DFT results

Within r2SCAN, SrCa$_3$Cu$_4$ (P3m1, trigonal) is found to have a formation energy per atom of -0.09 eV per atom.
MgRhF$_6$ (P$\bar{3}$, trigonal) was studied in SevenNet-0 (machine-learned potential), where its formation energy per atom equals -2.08 eV per atom.
Within r2SCAN, In$_2$Li$_2$SrP$_2$ (R$\bar{3}$m, rhombohedral) is found to have a formation energy per atom of -0.60 eV per atom.
Y$_2$MoCo$_2$ (Immm, orthorhombic) was studied in PET-OMat-S (machine-learned potential), where its formation energy per atom equals -0.12 eV per atom.
Sc$_3$NiGa$_2$Al$_3$ (P$\bar{6}$2m, hexagonal) was studied in PBEsol, where its formation energy per atom equals -0.71 eV per atom.
Co$_3$Pd$_2$Si$_5$ (P4/mmm, tetragonal) was studied in r2SCAN, where its formation energy per atom equals -0.22 eV per atom.
Within r2SCAN, ScTiPt (P-62m) is found to have a formation energy per atom of -0.95 eV per atom.
Within vdW-DF3-opt2, SnAl$_2$C (R$\bar{3}$m, rhombohedral) (remark: doubtful: it includes the strain energy of another functional's geometry) is found to have a formation energy per atom of 0.00 eV per atom.
Cd$_3$Be$_2$Se$_5$ (Imm2, orthorhombic) was studied in PBEsol+D3(BJ) (remark: doubtful: it includes the strain energy of another functional's geometry), where its formation energy per atom equals -0.54 eV per atom.
Within MS1, ZnHg4SeTe4 (Imm2) (remark: doubtful: it includes the strain energy of another functional's geometry) is found to have a formation energy per atom of -0.26 eV per atom.
Within HSE06, Cu$_2$CoAl$_2$ (I4/mmm, tetragonal) is found to have a formation energy per atom of -0.07 eV per atom.
Within PBEsol, RhAlCu$_2$ (Pmm2, orthorhombic) is found to have a formation energy per atom of -0.26 eV per atom.
NbCr$_2$B$_4$ (Immm, orthorhombic) was studied in r2SCAN, where its formation energy per atom equals -0.49 eV per atom.
SbAl2B2As5 (R3m) was studied in PET-OMat-S (machine-learned potential), where its formation energy per atom equals 0.12 eV per atom.
Within PBEsol, RbCd$_4$P$_2$Sb (R$\bar{3}$m, rhombohedral) is found to have a formation energy per atom of -0.18 eV per atom.
Ta$_4$ZnSnC$_2$ (P$\bar{6}$m2, hexagonal) was studied in r2SCAN, where its formation energy per atom equals -0.40 eV per atom.